Calculated properties

At the r2SCAN-D4/SMD//B3LYP-D4 level, H3PO4-promoted Si–N hydrolysis of SiH2(NH2)-NHSiH3 (H-rich nitride/polysilazane cluster model) in water (3 additional explicit water molecules, 1 M etchant, associative mechanism) (remark: this method missed its lab check; in ωB97M-V/SMD it lies below a neighboring minimum, so is no barrier from that side) shows a Gibbs energy of the fourth transition state relative to the separated reactants (H transfer, 25 °C) of -38.2 kJ/mol.

According to rev-vdW-DF2//r2SCAN+rVV10, the reaction H2 → H* + H* (with one H going to the surface's O) on 0.50 ML O/Mo(110) in the (2×1) phase (3-fold hollow sites) (1.12 nm² of surface per supercell) (remark: not checked against measurements) has a reaction energy (from the separated reactants to the adsorbed products) of -0.17 eV.

At the DFT-HSE06 level, interstitial H in 3C-SiC in F-43m (3C polytype, charge 0, spin 1/2, about Cs symmetry, nucleus: C with 4 Si at 1.88 to 1.89 Å, 3.56 Å from the atom with the most spin, mean of 3 alike) (remark: this charge is never the stable one; the cell is far too small for this state) shows a principal ¹³C hyperfine value (smallest in size) of 22.8 MHz, a principal ¹³C hyperfine value (middle in size) of 22.8 MHz, a principal ¹³C hyperfine value (largest in size) of 23.1 MHz and a core-polarization part of the isotropic ¹³C hyperfine coupling of 0.72 MHz.

At the optB88-vdW//rev-vdW-DF2 level, the dissociation step *CCN → *CN + *C on the (211) facet of Rh (remark: the same calculation in rev-vdW-DF2 missed its lab check) shows an activation barrier from the adsorbed reactant of 0.86 eV.

According to B2GP-PLYP-D3(BJ)//ωB97X-D3(BJ), the gas-phase dissociative ionization e⁻ + IrMeF2 → IrF2⁺ + CH3 + 2 e⁻ (remark: not checked against measurements) has a thermochemical threshold energy at 0 K of 13.09 eV.

According to transition-state theory on ωB97M-V//r2SCAN+rVV10, the reaction [CHO2]* + Ru(tmm)(CO)3 → [CHO2]Ru(tmm)(CO)2* + CO (Ru(tmm)(CO)3 = tricarbonyl(trimethylenemethane)ruthenium) at a full inhibitor layer of HCOOH (bound by HCOOH + OH* → CHO2* + H2O; 1.4 per nm²) on methylated a-SiO2 slab modeling SiOCH, bearing 2.8 Si-CH3 groups and 1.4 OH groups per nm² (1.45 nm² supercell, gas pressure 10 Pa) (remark: not checked against measurements; an unconfirmed saddle; one patch of a glass that a learned potential made; the slab may have a lower form; with estimated vibrations) has a log10 of the net rate per site in s⁻¹, ignoring competing reactions (150 °C) of -17.5, a log10 of the net rate per site in s⁻¹, ignoring competing reactions (250 °C) of -14.3 and a log10 of the net rate per site in s⁻¹, ignoring competing reactions (350 °C) of -12.1.

According to r2SCAN on r2SCAN+rVV10 geometries, an O atom (bonded to C, and to Si of the surface) of intact adsorbed HCOOH on bare Si(100) slab with p(2×2) dimer buckling (surface coverage 0.85 nm⁻²) (remark: at best metastable, as a reacted form is lower) has a Bader charge of O (ground state) of -1.32 e, a Bader charge of O (with the core hole, counting its charge) of -0.79 e and an adsorbate's gain of Bader electrons with the core hole (which overstates the charge transfer) of 0.37.

At the ωB97X-D3(BJ) level, the formation of NbBr4 and HBr from NbBr5 and a free H atom via gas-phase abstraction shows a Hirshfeld charge on the Nb in the first product of 0.55 e, a H-Br distance (new bond in the second product) of 1.42 Å and a H-Br Mayer bond order (new bond in the second product) of 0.99.

At the LDA on r2SCAN geometries level, [001](110) slip in AlIr in Pm-3m (2% biaxial compressive strain in the plane) (remark: not checked against measurements) shows a unstable stacking fault energy (relaxed only along the normal) of 1744 mJ/m².

According to B3LYP-D4/C-PCM, the first transition state (TS1) in the aqueous reaction of H2O with Si(SiH3)2(OH)-GeH3 (SiGe model cluster, Si-Ge bond cleavage) (3 further explicit waters, in pure water, direct path with no adduct; at this point: Si-O forms, Si-Ge breaks and H transfer) has a Si-Ge distance (bond to the leaving group) of 2.661 Å, a magnitude of the imaginary frequency of 366 cm-1, a Si-O distance (forming bond) of 1.855 Å and an angle between the forming bond and the bond to the leaving group of 177 degrees.

According to optB88-vdW//r2SCAN+rVV10, the reaction HfCpCl3 → Hf(C5H5)Cl2* + Cl* (HfCpCl3 = trichloro(cyclopentadienyl)hafnium) on bare Ru(0001) surface (1.01 nm² of surface per supercell) (remark: r2SCAN+rVV10 missed its lab check on barriers) has a transition-state energy (relative to the separated reactants) of -2.28 eV.

At the r2SCAN ΔSCF level, a W atom (bonded to 10 W at 2.61 to 3.24 Å and 2 Hf at 3.18 to 3.32 Å; in the electrode's outer plane) in a stack of W(110)/a-HfO2/W(110) (remark: atoms' shifts narrowly missed their lab check; one small model of the interface; the stack has a lower, rebuilt form) shows a core-level W 4f7/2 binding energy (from the Fermi level, calibrated to one measured line) of 30.62 eV and a core-level W 4f binding-energy shift (relative to the mean line inside the electrode) of -0.46 eV.